Simulation summary

At the DFT (r2SCAN) level, the (100) surface of Sc3GaC (scandium gallium carbide) in Pm-3m, cubic (outermost layer ScGa, subsurface Sc2C) shows a workfunction of 3.24 eV.
At the DFT (r2SCAN) level, the (10-10) surface of Zr3O (zirconium oxide) in R-3c, rhombohedral (outermost layer Zr3O, subsurface Zr3O) shows a directionally averaged tensile surface stress of 1.7 N/m.
At the DFT (r2SCAN) level, intermetallic FeBe5(110) in F-43m, cubic (outermost layer half a layer of Be, subsurface FeBe3) shows a directionally averaged tensile surface stress of 1.5 N/m.
At the r²SCAN with HSE06 band edges level, an Al-on-Zn antisite (Al_Zn) in ZnAl10O16 (zinc aluminum oxide) in R3m, rhombohedral (growth conditions giving the lowest defect formation energy) shows an energy of formation for net charge +1 with the electron chemical potential at the VBM of -3.81 eV, an energy of formation for net charge 0 with the electron chemical potential at the VBM of 2.52 eV and an energy of formation for net charge -1 with the electron chemical potential at the VBM of 9.45 eV.
According to DFT (r2SCAN), Rh in dilute solid solution in gamma-pentaniobium trisilicide (remark: it replaces Si) has a solution energy E_sol at solute saturation of 0.95 eV and a volume change ΔV of 1.6 Å³ per solute atom.
According to DFT (r2SCAN), Ca3Al2As4 in C2/c has an energy above the convex hull of 0.0 meV atom⁻¹, an atomization energy per atom of 3.92 eV per atom and a density ρ of 3.61 g/cm³. Experimentally, it has a density of 3.71 g/cm³ (X-ray density, X-ray diffraction).
At the r²SCAN with HSE06 band edges level, Au on Ta's site in B-Ta2O5 in C2/c shows a charge-state transition level (+1/0) referenced to the VBM of 0.98 eV, a charge-state transition level (+1/0) under the CBM of 3.71 eV, a charge-state transition level (0/−1) referenced to the VBM of 2.15 eV, a charge-state transition level (0/−1) under the CBM of 2.55 eV, a charge-state transition level (−1/−2) referenced to the VBM of 2.29 eV and a charge-state transition level (−1/−2) under the CBM of 2.40 eV.
According to r²SCAN with HSE06 band edges, substitutional O on the F site (O_F) in L-Mg2NF (remark: further charges may be stable) has a charge-state transition level (0/−1) referenced to the VBM of 1.04 eV and a charge-state transition level (0/−1) under the CBM of 2.56 eV.